With rVV10, we obtain for C10H10O4S2 (P-1) (at 4 GPa) a calculated band gap of 2.43 eV. With HSE06+D3, we obtain for C3S8 (P-1) (at 1 GPa) a calculated band gap of 2.32 eV. With DFT-HSE06, we obtain for MgTaIr2 (P4/mmm) a calculated band gap of 0.00 eV. With DFT-HSE06, we obtain for Ir2TiGa (Fm-3m) (cell parameters taken from Ir2ZnGa) a calculated band gap of 0.00 eV. Calculations on In2GaAlO6 (Cm) (under biaxial strain of +1% in the (010) plane) with DFT-PBEsol yield a calculated band gap of 1.70 eV. With PBE0, we obtain for ZnSb2Te (R3m) a calculated band gap of 0.70 eV. Calculations on Sr2TaZrO6 (R-3) with DFT-r2SCAN yield a calculated band gap of 0.00 eV. With OFR2, we obtain for Ga6AlAsSb6 (R3m) a calculated band gap of 0.00 eV.